Simulation summary

## AlN (#186), ordered alloy with sulfur at a site fraction x = 1/8 on the nitrogen sublattice, WZ structure, P3m1 Al8N7S cell, charge state q = 0, (10-10)[-12-10] shear loading, other σij = 0
r2SCAN results
remark: run without spin, though a magnetic state lies lower at the highest stress
distance between the Al-N neighbours that the load stretches most (at 17.5% shear strain): 1.950 Å
distance between the Al-N neighbours that the load stretches most (at 21% shear strain): 1.971 Å
distance between the Al-N neighbours that the load stretches most (at 22.8% shear strain): 1.984 Å
distance between the Al-N neighbours that the load stretches most (at 24.5% shear strain): 2.000 Å
distance between the Al-N neighbours that the load stretches most (at 28% shear strain): 2.033 Å